First-principles data

GGA-PBEsol run on hydroxylated α-cristobalite SiO₂(101) (single silanols, 4.9 OH/nm²), band of the skeletal bend at O bonded to C and Hf (mixed with the skeletal bend at Hf bonded to five O; rock of CH3 bonded to C; 2 modes per cell) at the reacting site after the step O-H* + Hf(OEt)4 → O-Hf(OEt)3* + EtOH, in-plane cell area of 1.6 nm² (remark: not checked against measurements; the product may have lower forms) finished: integrated IR absorption intensity per cell, polarised along the surface normal = 35 km/mol